DFT results

an O vacancy near the interface of Al2O3 on In-terminated InAs(001), 1.1 Å into the amorphous Al2O3 from interface 2, the lower cation-terminated (001) face of InAs against Al2O3, at a site bonded to 2 Al + 1 In; HSE06 (remark: one site in one model; one charge is only metastable; not converged with the cell's size; a lower structure may be missing; this method missed its lab check; includes rebonding); vertical level above valence band of InAs (charge +1 to +2): -0.18 eV; relaxation energy after the vertical transition (charge +1 to +2): 1.36 eV; mass-weighted displacement ΔQ between the charge states (+2/+1): 16.8 amu^½ Å